UNi₂In [Fm3̄m, cubic], +3.6% (001) biaxial strain by DFT (r2SCAN) → density of states within about 0.2 eV of the Fermi level 1.471 states/eV per atom, mean Fermi velocity 1.770 10⁵ m/s, energy relative to the unstrained cell 31.89 meV/atom, mean in-plane stress, positive in tension 8.321 GPa
Nb6Cr [C2/m], +2% biaxial strain in the (010) plane by DFT-PBEsol → volume 16.9 Å³/atom